Computed values

the gas-phase dissociative ionization e⁻ + Ru(acac)(CO)2 → Ru(acac)(CO) + CO⁺ + 2 e⁻ (acac: acetylacetonato) was studied in r2SCAN-D4//ωB97X-D3(BJ) (remark: not checked against measurements), where its thermochemical threshold Eth(0 K) equals 16.45 eV.
Within CCSD(T)//ωB97X-D3(BJ), the gas-phase dissociative electron attachment e⁻ + BH(OMe)2 → B(OMe)2⁻ + H (remark: not checked against measurements) is found to have a thermochemical threshold Eth(0 K) of 4.06 eV.
the gas-phase ion-pair formation e⁻ + MgCl(SMe) → Mg(SMe)⁺ + Cl⁻ + e⁻ was studied in r2SCAN-D4//ωB97X-D3(BJ) (remark: not checked against measurements), where its thermochemical threshold Eth(0 K) equals 8.27 eV.
Within r2SCAN-D4//ωB97X-D3(BJ), the reaction TeHF(g) + e⁻ → TeH⁺(g) + F⁻(g) + e⁻ (remark: not checked against measurements) is found to have a thermochemical threshold Eth(0 K) of 9.13 eV.
Within CCSD(T)//ωB97X-D3(BJ), the gas-phase dissociative electron attachment e⁻ + Sn(OMe)2 → Sn(OMe) + OCH3⁻ (remark: not checked against measurements) is found to have a thermochemical threshold Eth(0 K) of 2.07 eV.
Within PBE0-D3(BJ)//ωB97X-D3(BJ), the gas-phase ion-pair formation e⁻ + Hguan → guan⁺ (rearranged) + H⁻ + e⁻ (parent molecule: N,N'-diisopropyl-N'',N''-dimethylguanidine, guan: the neutral radical of the N,N'-diisopropyl-2-dimethylamidoguanidinato ligand) (remark: not checked against measurements) is found to have a thermochemical threshold Eth(0 K) of 8.88 eV.
the gas-phase dissociative ionization e⁻ + Ru(NMe2) → Ru⁺ + NMe2 + 2 e⁻ was studied in PBE0-D3(BJ)//ωB97X-D3(BJ) (remark: not checked against measurements; an atom's spin-orbit lowering may be too small), where its thermochemical threshold Eth(0 K) equals 9.50 eV.
Within r2SCAN-D4//ωB97X-D3(BJ), the loss of O⁻ from CF3NO on gas-phase electron attachment to leave neutral CF3N (parent molecule: trifluoronitrosomethane) (remark: not checked against measurements) is found to have a thermochemical threshold Eth(0 K) of 3.36 eV.